Calculated properties

1. pristine molybdenum (110) substrate, Cl atom (bonded to 3 Mo of the surface; one of 4 alike) of reacted SnCl4 (split into Sn (on Mo) and 4 × Cl (on Mo)), surface coverage 0.89 nm⁻²: r2SCAN+rVV10 (remark: other products may be lower) shortest bond length Cl-Mo (to the surface) 2.48 Å, longest bond length Cl-Mo (to the surface) 2.62 Å, height above the adsorbate-free surface's top heavy atom 1.9 Å